First-principles data

According to transition-state theory with Eckart tunneling on ωB97M-V//ωB97X-D3(BJ), the protolytic elimination of HF from MoF6 + CH3CH2OH to form Mo(CH3CH2O)F5 in the gas phase (remark: this method missed its lab check on rates) has a log10 k_HPL at 100 °C (k in cm³/molecule/s) of -20.5, a log10 k_HPL at 200 °C (k in cm³/molecule/s) of -19.3, a log10 k_HPL at 300 °C (k in cm³/molecule/s) of -18.5 and a log10 k_HPL at 400 °C (k in cm³/molecule/s) of -17.9.
According to DFT (r2SCAN), C diffusion along the coincidence interface of Cu(111) with C-terminated 3C-SiC(-1-1-1) (matched at 13:9 surface cells, rotated by 13.9°, SiC strained by -1.4% and -1.4%) (remark: this method missed its lab check; an idealized interface) has a ΔE_seg (reference: most stable solute site in bulk Cu, negative = segregation favored) of -0.31 eV.
According to HSE06 ΔSCF on r2SCAN geometries, the H–Sr complex (H_i–Sr_Hf) in ordered Hf0.5Zr0.5O2 (Pc) (polar orthorhombic phase, Hf and Zr in alternate (001) planes, charge -3, atom: Hf with 1 H at 2.06 Å and 7 O at 2.10 to 2.35 Å, 2.1 Å from the defect) (remark: such values missed their lab check, which had only other elements; the frozen core may make Hf's shifts 10 to 20% too large) has a Hf 4f XPS chemical shift relative to the defect-free host of -0.53 eV.
According to DFT (r2SCAN), Ir at the coincidence interface of Cu(111) with Ru(0001) (substituting for Cu 3.2 Å from the interface plane, one solute atom per 0.72 nm², matched at 13:12 surface cells, rotated by 16.1°, Ru strained by -2.7% and -2.7%) (remark: not checked against measurements; an idealized interface, with no sites tried inside the Ru) has a segregation energy ΔE_seg from a bulk Cu substitutional site (negative if bound) of 0.07 eV.